DFT results

At the BLYP level, neutral V(Au) in silver gold sulfide (AgAuS2) (space group C2/m) (36-atom simulation cell, with respect to the elemental phases) (remark: doubtful: it includes the strain energy of another functional's geometry) shows a formation energy of 1.65 eV.
According to r²SCAN+D3(BJ)-ATM, a neutral Rh vacancy (site 1 of 2) in HfRh6Ga (space group P4/mmm) (32-atom cell, from the pure elements) has a formation energy of 2.07 eV.
According to vdW-DF-C09, the (100) facet of Ti-W-Mn compound TiW2Mn (space group P4/nmm) (film thickness 8.6 Å) (remark: doubtful) has a density of states within about 0.2 eV of the Fermi level of 0.918 states/eV per atom.
At the DFT-PBEsol level, MnNiZnCd5 (space group Amm2) shows a density of 8.952 g/cm³, a mean distance to the nearest neighbour of 2.712 Å, a lattice constant a of 4.283 Å, a lattice constant b of 7.279 Å, a lattice constant c of 8.819 Å and a mean distance from Zn to its 12 nearest neighbours of 2.949 Å.
According to AM05, gallium aluminum nitride (GaAl2N3) (space group I-4m2) (remark: doubtful: it includes the strain energy of another functional's geometry) has a formation energy of -1.21 eV per atom.
At the AM05 level, the Pt-Al compound Pt2Al3 (space group P-3m1) shows a density of states within about 0.4 eV of the Fermi level of 0.192 states/eV per atom.
At the DFT-PBEsol level, a neutral Sc vacancy (site 3 of 3) in YSc3C2S2 (space group P3m1) (32-atom cell, from the pure elements) shows a formation energy of 7.20 eV.
At the DFT-PBEsol level, the Ti-Ga compound Ti4Ga3 (space group Cmmm) shows a volume of 15.3 Å³ per atom.
At the r²SCAN+D3(BJ) level, the (010) facet of lanthanum yttrium oxide (LaYO4) (space group Cm) (film thickness 4.0 Å) shows an electron affinity of 0.93 eV.
At the DFT-HSE06 level, the (010) facet of Ag-In-Sn compound Ag2In5Sn (space group Cm) (film thickness 6.4 Å) (remark: doubtful) shows a density of states within about 0.2 eV of the Fermi level of 0.270 states/eV per atom.
At the optB88-vdW level, Sb(Hg) (site 2 of 2) in CuHgSeBr (space group Pmma) (site fraction 1/8) (remark: doubtful: it includes the strain energy of another functional's geometry) shows a substitution energy of 1.28 eV.
According to DFT-PBEsol, the (10-10) facet of Mg-Y-Pd-Al compound Mg2YPd4Al (space group R-3m) (film thickness 5.2 Å) has a density of states within about 0.2 eV of the Fermi level of 0.450 states/eV per atom.
According to DFT-PBEsol, scandium zirconium oxide (Sc2Zr2O7) (space group C2/m) has a formation energy of -3.43 eV per atom.
At the DFT-PBEsol level, bismuth antimonide (BiSb7) (space group R3m) shows a shear modulus (Hill average) of 24.99 GPa, a Young's modulus (Hill average) of 62.79 GPa, a highest zone-centre vibration of the computed cell of 142.7 cm⁻¹, an energy of mixing from Bi and Sb in the R-3m structure of 3.290 meV/atom, a Poisson's ratio (Hill average) of 0.256 and a longitudinal speed of sound in a polycrystal of 3.260 km/s.
At the DFT-HSE06 level, Ta substituting for U in Cs2US4 (space group I4/mmm) (1 in 5) (remark: doubtful: the k-mesh, or the interpolation on it, may be too coarse) shows a computed widest gap near the Fermi level of 1.106 eV.
At the DFT-r2SCAN level, L12 MnNi3 (remark: doubtful: the average over energy may be far from the value at the Fermi level itself, and can even change the other way) shows a density of states within about 0.4 eV of the Fermi level of 0.633 states/eV per atom and a spin polarisation near the Fermi level of -27.89 %.